Simulation summary

HSE gives a Br-for-N substitution in non-crystalline SiN1.333 (remark: this method missed its lab check in oxides; a learned potential made the glass; only 2 of 6 sites gave a value) a standard deviation of the vertical 0 → -1 trap level above the valence band edge, taken over sites of 0.19 eV and a standard deviation of the vertical -1 → 0 trap level above the valence band edge, taken over sites of 0.11 eV. HSE gives a Zr-for-Al substitution in non-crystalline Al2O3 (remark: this method missed its lab check; a learned potential made the glass) a standard deviation of the vertical 0 → +1 trap level above the valence band edge, taken over sites of 0.30 eV and a standard deviation of the vertical -1 → 0 trap level above the valence band edge, taken over sites of 0.61 eV.